DFT results

Formula & Symmetry & Functional & Remark & Result \\
\hline
Ba3SrC6 & Cm, no. 8 & r²SCAN+rVV10 & - & bulk modulus B0 56 GPa \\
Ca3WO6 & R-3, no. 148 & r²SCAN+rVV10 & - & magnetic moment 0.0 μB/atom \\
CsKBa4O5 & P2/m, no. 10 & r²SCAN+rVV10 & - & bulk modulus B0 33 GPa \\
MoB4 & R-3m & r²SCAN & - & cell volume per atom 8 Å^3/atom \\
K3Cr2V2F13 & I4/mmm, no. 139 & r²SCAN & - & heat of formation -3.0 eV per atom \\
Cu4O3 & I41/amd & r²SCAN & - & magnetic moment 0.0 μB/atom \\
Ca7La16BeSn8O48 & P1, no. 1 & r²SCAN & - & cell volume per atom 14 Å^3/atom \\
Mg13InTe7Se7(10-11) & R3, no. 146 & r²SCAN & may be polar & surface energy σ 0.5 J/m2 \\
CsNa2P11 & P21, no. 4 & r²SCAN & - & theoretical Eg 2.0 eV \\
LiGaBr4 & I-4, no. 82 & DD-r²SCANH with spin-orbit coupling & - & theoretical Eg 6.6 eV \\
Nb2VN3 & P-62m, no. 189 & r²SCAN & - & cell volume per atom 10 Å^3/atom \\
V3WO10 & Pm & r²SCAN & - & heat of formation -2.4 eV per atom \\
MnFeSi2Te2 & C2/m, no. 12 & r²SCAN & - & bulk modulus B0 83 GPa \\
Na20Ag4Ge8PoSe27 & P1, no. 1 & HSEsol & - & theoretical SOC-corrected band gap 1.76 eV; mass per unit volume 4.13 g/cc; energy relative to the most stable decomposition products 9 meV atom⁻¹ \\
Ca6Mg23(100) & Fm-3m, no. 225 & GGA-PBEsol & - & surface energy σ 0.7 J/m2 \\
Mg2Zn(0001) & P63/mmc, no. 194 & the study of adsorption in HSE06+D4 (starting from r²SCAN's structures) & - & energy change on chlorine adsorption using the HSE06 hybrid functional with Grimme's D4 dispersion -1.86 eV; ΔE_ads(OH) at the HSE06-D4 level -1.63 eV; HSE06+D4 adsorption energy difference ΔE_Cl* − ΔE_OH* -0.23 eV \\